{"formula": "Ga3AlSbAs3", "sg": "P3m1", "xc": "BEEF-vdW", "bulk modulus [GPa]": 55}
{"formula": "O", "sg": "Cmme", "experimental value": "O (solid): bulk modulus 2.2 GPa", "xc": "rVV10", "bulk modulus [GPa]": 16}
{"formula": "Sr2CuH6", "sg": "P-3m1", "xc": "DFT-PBEsol", "bulk modulus [GPa]": 54}
{"formula": "BaMoS3", "sg": "Pm-3m", "xc": "HSE12", "bulk modulus [GPa]": 100}